Calculated properties

optB86b-vdW predicts that VSi2 (vanadium disilicide) in I4/mmm (remark: doubtful: it includes the strain energy of another functional's geometry) has a formation energy per atom of -0.4 eV atom⁻¹. In the lab, VSi2 (P6222) shows a formation enthalpy of -30 kcal/mol (298 K).

HSE06@PBE gives GaBAl4N6 in Cm a calculated direct band gap of 5.282 eV.

PBEsol predicts that BaCoOSe in Cmcm (+1.2% biaxial strain in the (001) plane) has a magnetic moment of 0.7 Bohr magnetons per atom.

MACE-MPA-0 (machine-learned potential) predicts that MgMnTe2 in Cm has a θD^el of 176.6 K.

WC predicts that pyrochlore bismuth tin oxide in Fd-3m (+4.5% isotropic strain within the (001) plane) has an electron effective mass of 0.40 m0.

PBE gives CrTaN2 in P4/mmm a crystal density of 10.84 g/cm^3, an average nearest-neighbor distance ⟨dNN⟩ of 2.131 Å, a length of lattice vector a of 3.063 Å, a lattice parameter c of 4.261 Å and an avg. NN distance at the Cr site (6 neighbors) of 2.154 Å.

PBEsol gives Be3C2Ge in P63/mmc a N(E) within ~0.4 eV of EF of 0.185 states/eV per atom.

PET-OMat-S (machine-learned potential) gives Co3PtSi4 in R3 a Hill shear modulus of 75.10 GPa, a modulus of elasticity (Hill average) of 200.9 GPa, a c11 of 306.3 GPa, a c12 of 154.4 GPa, a c13 of 146.4 GPa and a c33 of 348.2 GPa.

PBE+U gives KSrNiO3 in Cmce a magnetic moment of 0.0 Bohr magnetons per atom.

GFN1-xTB (tight binding) gives SnSi5C4Ge2 in P3m1 (+1.2% uniaxial deformation along [1-100]) a N(E) within ~0.4 eV of EF of 0.114 states/eV per atom, an E_strained − E_unstrained of 1.113 meV atom⁻¹ and a uniaxial stress (tension positive) of 2.084 GPa.

PBEsol gives Co4HfZrSi4 in C2/m a length of lattice vector a of 10.27 Å, a length of lattice vector b of 3.705 Å, a lattice parameter c of 7.406 Å, a crystal density of 7.806 g/cm^3, an average nearest-neighbor distance ⟨dNN⟩ of 2.350 Å and a conventional-cell β of 111.1 deg.

MACE-MPA-0 (machine-learned potential) predicts that Ni3Cu3Sn2 in Amm2 (-1.5% isotropic strain within the (001) plane) has an E_strained − E_unstrained of 3.792 meV atom⁻¹ and a mean in-plane stress σ∥ (positive = tensile) of -3.003 GPa.